Calculated properties

Formula	Space group	Case	Theory	Remark	Result
Mg2SbN	P63/mmc	-	DFT-r2SCAN	-	daylight transmittance of a 10 nm film 41 %
Ti2Mn3Al	P63/mmc	-	DFT-r2SCAN	The state that began with all its spins parallel has lost its moments, and lies 181 meV per spin above this order in r2SCAN, which is far more than parallel spins do in the model. So its spins don't follow the model, and none of these values can be relied on	Weiss constant θ 1820 K
cuprite Cu2O(110)/rhombohedral TlBiS2(10-14) heterostructure	-	-	r2SCAN+rVV10 with HSE06 band edges	this method missed its lab check	ΔEv (Cu2O relative to TlBiS2) -0.03 eV; ΔEc (Cu2O relative to TlBiS2) 1.69 eV
Sr2NiRh3	R-3m	-	r2SCAN + SOC	-	μ_orb of Ni (spins ∥ [110]) 0.038 μ_B; μ_orb of Rh (spins ∥ [110]) 0.023 μ_B; mL(Ni) with the spin axis along [−1 1 −0.20] 0.044 μ_B; mL(Rh) with the spin axis along [−1 1 −0.20] 0.023 μ_B
In0.25Al0.75N/GaN on GaN(0001)	-	-	HSE06 + SOC	the electron barrier from the first layer into the second missed its lab check	ΔEc (GaN relative to In0.25Al0.75N) -0.030 eV
Ba2GdPuO6	Fm-3m	-	DFT-r2SCAN	-	volume per atom 16.8 Å3/atom
rhombohedral perovskite lanthanum aluminum oxide	-	Si-H pair (Si(Al)–H(i))	DFT-HSE06	shallow levels aren't counted	min. stable charge state 0 e
MgIr2Ge	P4/mmm	193Ir Mössbauer effect	DFT-r2SCAN	-	quadrupolar splitting for Ir 2.35 mm/s; electric field gradient Vzz at Ir 14.1 ×10²¹ V/m²; EFG asymmetry parameter η at the Ir site 0.71
MoCrPd6	P4/mmm	-	r2SCAN + SOC	-	MCA constant -0.13 MJ/m³; MAE -0.096 meV per magnetic atom
TiCo2Pd	P4/mmm	-	r2SCAN + SOC	-	MCA constant 0.62 MJ/m³; MAE 0.099 meV per magnetic atom; magnetic anisotropy field HK 3.7 T; magnetic hardness parameter √(K/(μ₀M_s²)) 2.11; theoretical (BH)_max 34 kJ/m³
Y2Fe2Si2B	C2/m	-	r2SCAN + SOC	-	mL(Fe) with the spin axis along [0.89 0 1] 0.041 μ_B; mL(Fe) with the spin axis along [−0.12 0 1] 0.028 μ_B
AgOsF6	R-3	-	DFT-r2SCAN	-	electric field gradient Vzz at Os -0.88 ×10²¹ V/m²; EFG asymmetry parameter η at the Os site 0.09; absolute value of the nuclear quadrupole coupling constant of osmium 18.2 MHz; highest Os NQR frequency 9.12 MHz
ZnZrNb2O8	P2	F substituting for O (FO), 2e Wyckoff site, (x, y, z) = (0.28, 0.8, 0.81)	r2SCAN with HSE06 band edges	-	(1+/0) donor level below the conduction band 0.61 eV; (0/1-) acceptor level below the conduction band 0.53 eV
c-BN(110) covered by Tb	-	-	DFT-r2SCAN	-	interfacial energy γ 0.59 J m-2
AgCuCdSiS4	I-4	-	GW (G0W0@r2SCAN)	-	calculated minimum direct band gap 2.18 eV; calculated band-gap energy (incl. SOC) 2.16 eV; calculated minimum direct band gap with spin-orbit coupling 2.16 eV
rock salt-type LiCl(001) covered by Zn(0001)	-	-	r2SCAN+rVV10	-	interfacial spacing d 3.39 Å
BaMgF4 (barium magnesium fluoride)	Cmc21	Fe substituting for Mg (FeMg)	r2SCAN with HSE06 band edges	-	(3+/2+) triple donor level above the valence band 0.64 eV; (2+/1+) double donor level above the valence band 1.38 eV
La4IrIn2	C2/m	193Ir Mössbauer effect	DFT-r2SCAN	-	quadrupolar splitting for Ir 5.55 mm/s; electric field gradient Vzz at Ir 35.8 ×10²¹ V/m²; EFG asymmetry parameter η at the Ir site 0.17
Pd2AuTe3	P-3m1	197Au Mössbauer effect	DFT-r2SCAN	-	quadrupolar splitting for Au -0.52 mm/s; electric field gradient Vzz at Au -4.88 ×10²¹ V/m²; EFG asymmetry parameter η at the Au site 0.00
CeGaBr	P-3m1	-	r2SCAN+rVV10	-	mean Bader basin volume V_Bader of Ce 22.7 Å^3; mean Bader basin volume V_Bader of Ga 23.5 Å^3; mean Bader basin volume V_Bader of Br 38.7 Å^3
GeNb2O6	Cc	-	r2SCAN + SOC	-	electrical conductivity per relaxation time σ/τ of the undoped material at 900 K 2.9e-05 ×10¹⁸ per Ω m s
cubic GaSb(100) deposited on tetragonal ZnGa2Te4(100)	-	-	r2SCAN+rVV10	-	shortest film–substrate distance 2.57 Å
YBi2InO6	P21/c	hole transport	r2SCAN + SOC	-	largest ratio of power factor to scattering time at 600 K 27 ×10¹⁰ W/(m K² s); largest ratio of power factor to scattering time at 900 K 28 ×10¹⁰ W/(m K² s)
RhSbS4	C2/m	-	r2SCAN + SOC	The undoped crystal's own electrons and holes change the coefficient by 10 μV/K or more up to 10¹⁸ per cm³ at 900 K, and the second set's often at heavier doping and lower temperature too. Those values hang on the gap, and on giving electrons and holes the same relaxation time. r2SCAN usually makes a gap too narrow. HSE06 gives these bands a gap of 1.69 eV	thermoelectric power of the undoped crystal along its second-best conducting axis at 600 K -110 μV/K
rhombohedral Ba3Nb2O8(0001)/cubic PbS(100) heterostructure	-	-	r2SCAN+rVV10 with HSE06 band edges	this method missed its lab check	ΔEc (Ba3Nb2O8 relative to PbS) 2.78 eV
Cu2ZnZrS4	I-42m	-	DFT-r2SCAN	-	hole polaron effective mass 4.1 m0
GaN–a-Ti0.9Ca0.1O1.9 interface	-	-	DFT-r2SCAN	a learned potential made the glass	density of the dielectric 3.229 g/cc; gate dielectric optical permittivity ε_opt 4.357
TiCoPdGa	F-43m	-	r2SCAN + SOC	-	MCA constant -0.028 MJ/m³; MAE -0.0097 meV per magnetic atom
Fe2AuAl	P4mm	-	DFT-r2SCAN	-	electric field gradient Vzz at Au -13.6 ×10²¹ V/m²; EFG asymmetry parameter η at the Au site 0.00; absolute value of the nuclear quadrupole coupling constant of gold 179 MHz; highest Au NQR frequency 89.7 MHz
Sm(OH)2Cl	Pnma	holes	DFT-HSE06	-	Seebeck coefficient at 600 K and a carrier concentration of 1e+18 cm⁻³ 707 μV/K; Seebeck coefficient at 600 K and a carrier concentration of 1e+19 cm⁻³ 509 μV/K; Seebeck coefficient at 600 K and a carrier concentration of 1e+20 cm⁻³ 314 μV/K; Seebeck coefficient at 600 K and a carrier concentration of 1e+21 cm⁻³ 142 μV/K
In0.3125Al0.6875N/In0.125Al0.875N heterojunction, pseudomorphic on GaN(0001)	-	-	HSE06 + SOC	this method failed a lab check: barrier for holes	ΔEv (In0.3125Al0.6875N relative to In0.125Al0.875N) 0.258 eV
Sc4FeIn	C2/c	-	DFT-r2SCAN	-	Weiss constant θ 484 K